N on O's site with added H near the interface of amorphous HfO2 on amorphous InGa3Zn2O8, 0.6 Å into the amorphous InGa3Zn2O8 from interface 1
functional: TASK
remark: one site in one model; the passivant doesn't stay bonded at the defect; includes a wider rearrangement of the stack; an unsure charge correction; the same calculation in HSE06 missed its lab check
(+6/+5) charge transition level above the a-InGa3Zn2O8 VBM: 1.17 eV

an O vacancy with added S near the interface of amorphous Al2O3 on amorphous InGa3Zn2O8, 0.3 Å into the amorphous InGa3Zn2O8 from interface 1
functional: TASK
remark: one site in one model; the glass itself may hold the carrier; the passivant doesn't stay bonded at the defect; includes a wider rearrangement of the stack; an unsure charge correction; its depth differs with its charge; the same calculation in HSE06 missed its lab check
(+6/0) charge transition level above the a-InGa3Zn2O8 VBM: 0.90 eV